Calculations on LiSn3BiTe5(11-20) (R3m, No. 160) (4.4 Å film) with r²SCAN yield an electron affinity of 3.65 eV.

Calculations on a 2D form of In2TeS (R3m, No. 160) (3 layers) with HSE06+D3 (remark: doubtful) yield an electron affinity of 5.17 eV.